| Crystal | Space group | Functional | Shear modulus [GPa] | Young's modulus [GPa] |
|---|---|---|---|---|
| NbTcP2 (niobium technetium phosphide) | P-6m2 | r²SCAN | 106 | 273 |
| zincblende MgSe | - | r²SCAN | 18 | 47 |